Computed values

YZr2Si2 [P4/mbm] by r2SCAN -> ρλ product along the least favorable axis 17.2 ×10⁻¹⁶ Ω m²
tetragonal Ru2Sn3 by r2SCAN -> ρλ product along the least favorable axis 659 ×10⁻¹⁶ Ω m²
V4GaGeN2 [P-6m2] by r2SCAN -> ρλ product along the least favorable axis 34.4 ×10⁻¹⁶ Ω m², degree of transport spin polarisation -14 %
Ca4Ni3C4N [C2/m] by r2SCAN -> ρλ product along the least favorable axis 86.6 ×10⁻¹⁶ Ω m²
Hf2Pd9Bi [P4/mmm] by r2SCAN -> ρλ product along the least favorable axis 63.0 ×10⁻¹⁶ Ω m²
Ti5MoNi4 [P4/mmm] by r2SCAN -> ρλ product along the least favorable axis 20.4 ×10⁻¹⁶ Ω m²
ScTiSi2 [Amm2] by r2SCAN -> ρλ product along the least favorable axis 31.2 ×10⁻¹⁶ Ω m²
BaNi2Si [Pmmn] by r2SCAN -> ρλ product along the least favorable axis 89.8 ×10⁻¹⁶ Ω m²
KAg2Sb2 [C2/m] by r2SCAN+rVV10 -> ρλ product along the least favorable axis 32.3 ×10⁻¹⁶ Ω m²
FePd2Pt [P4/mmm] by r2SCAN -> ρλ product along the least favorable axis 10.7 ×10⁻¹⁶ Ω m², degree of transport spin polarisation 54 %
RuRhPt4 [P4/mmm] by r2SCAN -> ρλ product along the least favorable axis 15.5 ×10⁻¹⁶ Ω m²
Zr4AlGe [I422] by r2SCAN -> ρλ product along the least favorable axis 16.5 ×10⁻¹⁶ Ω m²
ThP2 [Pnma] by r2SCAN -> ρλ product along the least favorable axis 278 ×10⁻¹⁶ Ω m²
Ta3VW [C2/m] by r2SCAN -> ρλ product along the least favorable axis 15.7 ×10⁻¹⁶ Ω m²
Ta3Nb3Rh2 [Pmm2] by r2SCAN -> ρλ product along the least favorable axis 17.7 ×10⁻¹⁶ Ω m²
Sr2PdAu4Sn3 [P-4m2] by r2SCAN -> ρλ product along the least favorable axis 30.8 ×10⁻¹⁶ Ω m²